Calculated properties

[PBE] TaMnSi4 (C2/m): total magnetic moment per atom = 0.11 μB per atom
[PBEsol] AlGaO3 (R3c): enthalpy of formation = -2.51 eV atom⁻¹